DFT results

the wurtz-stannite Cu2HgSiSe4(010)/cubic Si(111) heterojunction was studied in r2SCAN+rVV10 with HSE06 band edges, where its VBO (Cu2HgSiSe4 − Si) equals -0.832 eV and its CBO (Cu2HgSiSe4 − Si) equals -0.908 eV.
Within r2SCAN+rVV10 with HSE06 band edges, Pm-3m SrHg(110) on Fm-3m SrF2(110) (remark: this method failed a lab check: a barrier's change between two metals on one substrate) is found to have an n-type barrier height of 1.12 eV and a p-type barrier height of 7.95 eV.